We ran r²SCAN+U on triclinic W4Mn4La3Sr5O24 (space group P1) and found that its average Sr Bader charge is 1.63 e, its average La Bader charge is 2.15 e, its average Mn Bader charge is 1.55 e, its average W Bader charge is 2.90 e and its average O Bader charge is -1.35 e.
When HfAu (space group P4/nmm) is calculated with r²SCAN, the average Hf Bader charge is 1.12 e and the average Au Bader charge is -1.06 e.
We ran r²SCAN on cubic IrCoY2 (space group Fm-3m) and found that its average Y Bader charge is 1.58 e, its average Co Bader charge is -0.87 e and its average Ir Bader charge is -2.29 e.
We ran r²SCAN on orthorhombic Ga7Cu5Sr (space group Imm2) and found that its average Sr Bader charge is 1.26 e, its average Cu Bader charge is -0.21 e and its average Ga Bader charge is -0.03 e.
When rhombohedral InAg3La4 (space group R-3m) is calculated with r²SCAN, the average La Bader charge is 1.29 e, the average Ag Bader charge is -1.28 e and the average In Bader charge is -1.29 e.
When tetragonal WTa3 (space group P4/mmm) is calculated with r²SCAN, the average Ta Bader charge is 0.29 e and the average W Bader charge is -0.86 e.
We ran r²SCAN on monoclinic Sc6CN2 (space group C2/m) and found that its average Sc Bader charge is 1.40 e, its average C Bader charge is -2.36 e and its average N Bader charge is -2.06 e.
We ran r²SCAN on orthorhombic IrLa (space group Cmcm) and found that its average La Bader charge is 1.41 e and its average Ir Bader charge is -1.41 e.
When KTe2I8 (space group C2/m) is calculated with r²SCAN+rVV10, the average K Bader charge is 0.88 e, the average Te Bader charge is 0.75 e and the average I Bader charge is -0.30 e.
When K3EuGe3O8(OH)2 (space group Pnma) is calculated with r²SCAN, the average K Bader charge is 0.88 e, the average Eu Bader charge is 2.18 e, the average Ge Bader charge is 2.43 e, the average O Bader charge is -1.33 e and the average H Bader charge is 0.62 e.
When rhombohedral Au3Rb8OBr3 (space group R-3m) is calculated with r²SCAN+rVV10, the average Rb Bader charge is 0.80 e, the average Au Bader charge is -0.80 e, the average O Bader charge is -1.48 e and the average Br Bader charge is -0.84 e.
We ran r²SCAN on triclinic TaLi8O6 (space group P-1) and found that its average Li Bader charge is 0.88 e, its average Ta Bader charge is 2.49 e and its average O Bader charge is -1.58 e.